First-principles data

rhombohedral Ni1 S8 Ti4 [R-3m, rhombohedral] by DFT (r2SCAN) => unscreened plasma frequency 1.89 eV, root mean square (RMS) electron velocity on the Fermi surface 2.35 ×10⁵ m/s, interconnect figure of merit ρλ 35.3 ×10⁻¹⁶ Ω m², plasma frequency along the direction where it is lowest 1.26 eV, highest plasma frequency ω_p in any direction 2.14 eV, resistivity–mean free path product along the best axis 28.2 ×10⁻¹⁶ Ω m²
hexagonal Ga1 Pr1 Zn1 [P63/mmc, hexagonal] by DFT (r2SCAN) => unscreened plasma frequency 3.28 eV, root mean square (RMS) electron velocity on the Fermi surface 4.89 ×10⁵ m/s, interconnect figure of merit ρλ 26.5 ×10⁻¹⁶ Ω m², plasma frequency along the direction where it is lowest 2.05 eV, highest plasma frequency ω_p in any direction 3.74 eV, resistivity–mean free path product along the best axis 22.2 ×10⁻¹⁶ Ω m²
tetragonal Ga3 Ge1 La2 Zn4 [P-4m2, tetragonal] by DFT (r2SCAN) => unscreened plasma frequency 3.98 eV, root mean square (RMS) electron velocity on the Fermi surface 6.33 ×10⁵ m/s, interconnect figure of merit ρλ 21.4 ×10⁻¹⁶ Ω m², plasma frequency along the direction where it is lowest 3.27 eV, highest plasma frequency ω_p in any direction 4.30 eV, resistivity–mean free path product along the best axis 19.3 ×10⁻¹⁶ Ω m²
triclinic Ba2 Eu1 Np1 O6 [P-1, triclinic] by r2SCAN+U => unscreened plasma frequency 0.30 eV, root mean square (RMS) electron velocity on the Fermi surface 0.27 ×10⁵ m/s, interconnect figure of merit ρλ 158 ×10⁻¹⁶ Ω m², plasma frequency along the direction where it is lowest 0.13 eV, highest plasma frequency ω_p in any direction 0.38 eV, resistivity–mean free path product along the best axis 99.4 ×10⁻¹⁶ Ω m²
rhombohedral As3 Pd4 Se5 [R3, rhombohedral] by DFT (r2SCAN) => unscreened plasma frequency 2.78 eV, root mean square (RMS) electron velocity on the Fermi surface 3.68 ×10⁵ m/s, interconnect figure of merit ρλ 25.7 ×10⁻¹⁶ Ω m², plasma frequency along the direction where it is lowest 2.56 eV, highest plasma frequency ω_p in any direction 3.18 eV, resistivity–mean free path product along the best axis 20.5 ×10⁻¹⁶ Ω m²
orthorhombic Cu1 Sc1 Sn2 [Cmcm, orthorhombic] by DFT (r2SCAN) => unscreened plasma frequency 3.80 eV, root mean square (RMS) electron velocity on the Fermi surface 5.66 ×10⁵ m/s, interconnect figure of merit ρλ 20.6 ×10⁻¹⁶ Ω m², plasma frequency along the direction where it is lowest 2.76 eV, highest plasma frequency ω_p in any direction 4.95 eV, resistivity–mean free path product along the best axis 13.1 ×10⁻¹⁶ Ω m²
tetragonal Al16 Ni3 Zr4 [P4/mmm, tetragonal] by DFT (r2SCAN) => unscreened plasma frequency 3.71 eV, root mean square (RMS) electron velocity on the Fermi surface 4.62 ×10⁵ m/s, interconnect figure of merit ρλ 17.8 ×10⁻¹⁶ Ω m², plasma frequency along the direction where it is lowest 3.30 eV, highest plasma frequency ω_p in any direction 3.89 eV, resistivity–mean free path product along the best axis 17.0 ×10⁻¹⁶ Ω m²
Zr5AlSb2 [I4/mcm] by DFT (r2SCAN) => unscreened plasma frequency 2.72 eV, root mean square (RMS) electron velocity on the Fermi surface 3.46 ×10⁵ m/s, interconnect figure of merit ρλ 24.9 ×10⁻¹⁶ Ω m², plasma frequency along the direction where it is lowest 1.86 eV, highest plasma frequency ω_p in any direction 3.92 eV, resistivity–mean free path product along the best axis 13.3 ×10⁻¹⁶ Ω m²
TaRuPt2 [I4/mmm] by DFT (r2SCAN) => unscreened plasma frequency 3.66 eV, root mean square (RMS) electron velocity on the Fermi surface 4.23 ×10⁵ m/s, interconnect figure of merit ρλ 17.9 ×10⁻¹⁶ Ω m², plasma frequency along the direction where it is lowest 3.24 eV, highest plasma frequency ω_p in any direction 4.37 eV, resistivity–mean free path product along the best axis 13.1 ×10⁻¹⁶ Ω m²
Cr3FeRh4 [I4/mmm] by DFT (r2SCAN) => unscreened plasma frequency 4.24 eV, root mean square (RMS) electron velocity on the Fermi surface 3.13 ×10⁵ m/s, interconnect figure of merit ρλ 9.62 ×10⁻¹⁶ Ω m², plasma frequency along the direction where it is lowest 3.08 eV, highest plasma frequency ω_p in any direction 4.71 eV, resistivity–mean free path product along the best axis 7.98 ×10⁻¹⁶ Ω m²
tetragonal Bi2 In1 Sn1 [P4/mmm, tetragonal] by r2SCAN+rVV10 => unscreened plasma frequency 8.29 eV, root mean square (RMS) electron velocity on the Fermi surface 11.9 ×10⁵ m/s, interconnect figure of merit ρλ 8.92 ×10⁻¹⁶ Ω m², plasma frequency along the direction where it is lowest 8.26 eV, highest plasma frequency ω_p in any direction 8.35 eV, resistivity–mean free path product along the best axis 8.75 ×10⁻¹⁶ Ω m²
Mn2AsO6 [P42/mnm] by r2SCAN+U => unscreened plasma frequency 1.21 eV, root mean square (RMS) electron velocity on the Fermi surface 1.90 ×10⁵ m/s, interconnect figure of merit ρλ 70.0 ×10⁻¹⁶ Ω m², plasma frequency along the direction where it is lowest 0.77 eV, highest plasma frequency ω_p in any direction 1.37 eV, resistivity–mean free path product along the best axis 55.5 ×10⁻¹⁶ Ω m²
SrMnRuGe2 [I-4m2] by DFT (r2SCAN) => unscreened plasma frequency 3.52 eV, root mean square (RMS) electron velocity on the Fermi surface 4.80 ×10⁵ m/s, interconnect figure of merit ρλ 19.7 ×10⁻¹⁶ Ω m², plasma frequency along the direction where it is lowest 3.09 eV, highest plasma frequency ω_p in any direction 3.72 eV, resistivity–mean free path product along the best axis 16.8 ×10⁻¹⁶ Ω m²
Au8Zn2Al3 [Cmmm] by DFT (r2SCAN) => unscreened plasma frequency 6.72 eV, root mean square (RMS) electron velocity on the Fermi surface 10.2 ×10⁵ m/s, interconnect figure of merit ρλ 12.1 ×10⁻¹⁶ Ω m², plasma frequency along the direction where it is lowest 6.01 eV, highest plasma frequency ω_p in any direction 7.84 eV, resistivity–mean free path product along the best axis 9.33 ×10⁻¹⁶ Ω m²
Pd12Pt5Ag [C2/m] by DFT (r2SCAN) => unscreened plasma frequency 4.79 eV, root mean square (RMS) electron velocity on the Fermi surface 3.21 ×10⁵ m/s, interconnect figure of merit ρλ 9.02 ×10⁻¹⁶ Ω m², plasma frequency along the direction where it is lowest 4.25 eV, highest plasma frequency ω_p in any direction 5.17 eV, resistivity–mean free path product along the best axis 7.75 ×10⁻¹⁶ Ω m²
rhombohedral Co8 Ni1 Zr3 [R3m, rhombohedral] by DFT (r2SCAN) => unscreened plasma frequency 2.21 eV, root mean square (RMS) electron velocity on the Fermi surface 1.71 ×10⁵ m/s, interconnect figure of merit ρλ 22.4 ×10⁻¹⁶ Ω m², plasma frequency along the direction where it is lowest 1.72 eV, highest plasma frequency ω_p in any direction 2.42 eV, resistivity–mean free path product along the best axis 20.6 ×10⁻¹⁶ Ω m²
cubic In1 Li2 Pt1 [F-43m, cubic] by DFT (r2SCAN) => unscreened plasma frequency 7.22 eV, root mean square (RMS) electron velocity on the Fermi surface 9.64 ×10⁵ m/s, interconnect figure of merit ρλ 9.45 ×10⁻¹⁶ Ω m²
tetragonal Ce1 O1 P1 Ru1 [P4/nmm, tetragonal] by DFT (r2SCAN) => unscreened plasma frequency 1.85 eV, root mean square (RMS) electron velocity on the Fermi surface 1.71 ×10⁵ m/s, interconnect figure of merit ρλ 39.0 ×10⁻¹⁶ Ω m², plasma frequency along the direction where it is lowest 0.89 eV, highest plasma frequency ω_p in any direction 2.18 eV, resistivity–mean free path product along the best axis 32.7 ×10⁻¹⁶ Ω m²
triclinic Ga2 Mg1 Zn4 [P-1, triclinic] by DFT (r2SCAN) => unscreened plasma frequency 6.92 eV, root mean square (RMS) electron velocity on the Fermi surface 11.2 ×10⁵ m/s, interconnect figure of merit ρλ 12.1 ×10⁻¹⁶ Ω m², plasma frequency along the direction where it is lowest 5.50 eV, highest plasma frequency ω_p in any direction 8.24 eV, resistivity–mean free path product along the best axis 9.22 ×10⁻¹⁶ Ω m²
Y3CrAl3Sn2 [P-62m] by DFT (r2SCAN) => unscreened plasma frequency 2.53 eV, root mean square (RMS) electron velocity on the Fermi surface 4.82 ×10⁵ m/s, interconnect figure of merit ρλ 37.9 ×10⁻¹⁶ Ω m², plasma frequency along the direction where it is lowest 2.37 eV, highest plasma frequency ω_p in any direction 2.83 eV, resistivity–mean free path product along the best axis 32.8 ×10⁻¹⁶ Ω m²
tetragonal Cu2 Ga1 La1 Si1 [P4/nmm, tetragonal] by DFT (r2SCAN) => unscreened plasma frequency 5.07 eV, root mean square (RMS) electron velocity on the Fermi surface 6.60 ×10⁵ m/s, interconnect figure of merit ρλ 13.8 ×10⁻¹⁶ Ω m², plasma frequency along the direction where it is lowest 4.45 eV, highest plasma frequency ω_p in any direction 5.35 eV, resistivity–mean free path product along the best axis 12.4 ×10⁻¹⁶ Ω m²
rhombohedral Pd3 Se2 Sn2 [R-3m, rhombohedral] by DFT (r2SCAN) => unscreened plasma frequency 2.87 eV, root mean square (RMS) electron velocity on the Fermi surface 3.39 ×10⁵ m/s, interconnect figure of merit ρλ 24.4 ×10⁻¹⁶ Ω m², plasma frequency along the direction where it is lowest 2.64 eV, highest plasma frequency ω_p in any direction 2.99 eV, resistivity–mean free path product along the best axis 22.3 ×10⁻¹⁶ Ω m²
BaSr2Zn2Ga2 [R-3m] by r2SCAN+rVV10 => unscreened plasma frequency 3.03 eV, root mean square (RMS) electron velocity on the Fermi surface 4.16 ×10⁵ m/s, interconnect figure of merit ρλ 26.8 ×10⁻¹⁶ Ω m², plasma frequency along the direction where it is lowest 2.02 eV, highest plasma frequency ω_p in any direction 3.43 eV, resistivity–mean free path product along the best axis 22.1 ×10⁻¹⁶ Ω m²
tetragonal Ge2 La2 Pd5 [P4/mmm, tetragonal] by DFT (r2SCAN) => unscreened plasma frequency 3.86 eV, root mean square (RMS) electron velocity on the Fermi surface 4.94 ×10⁵ m/s, interconnect figure of merit ρλ 17.6 ×10⁻¹⁶ Ω m², plasma frequency along the direction where it is lowest 3.57 eV, highest plasma frequency ω_p in any direction 4.00 eV, resistivity–mean free path product along the best axis 16.8 ×10⁻¹⁶ Ω m²